First-principles data

Crystal; Symmetry; Case; Functional; Remark; Result
Ta2WCN2; Amm2; +1.5% uniaxial strain along [010]; DFT (PBE); -; "density of electronic states g(E) within roughly 0.2 eV on either side of the Fermi level 0.147 states/eV per atom; elastic strain energy 3.316 meV atom⁻¹; applied uniaxial stress (σ > 0 for tension) 6.190 GPa"
monoclinic Ga5InN6; P2/m, #10; at the lattice parameters of Sc5InN6; r2SCAN meta-GGA; doubtful; hole effective mass m_h* harmonically averaged over directions 0.730 m0